Simulation summary

substitutional Y at the Hf site in an amorphous HfO2 stack between TiN(001) electrodes, N = 8.6×10¹³ cm⁻², 2.4 Å from the electrode's outermost plane at interface 1, site with 1 N and 5 O bonds / DFT-PBEsol (remark: one site in one model) / change in the electrode's Bader electron count caused by the defect: -0.29 / net Bader charge of the Y atom: 2.11 e
Sr_Hf in an MIM capacitor (monoclinic HfO2(010) dielectric, Mo(110) electrodes, 5.6 extra O/nm²), z = 2.9 Å from the electrode's outer plane, interface 1, 7 O coordination, 9.4×10¹³ cm⁻² / DFT-HSE06 (remark: one site in one model) / change in the electrode's Bader electron count caused by the defect: -0.88 / net Bader charge of the Sr atom: 1.57 e
Mg on Al's site in a stack of amorphous Al2O3 between TiN(001) electrodes with 5.2 more O per nm², N = 8.6×10¹³ cm⁻², 2.4 Å from the electrode's outermost plane at interface 1, site with 1 N and 5 O bonds / DFT-HSE06 (remark: one site in one model) / change in the electrode's Bader electron count caused by the defect: -0.39 / net Bader charge of the Mg atom: 1.76 e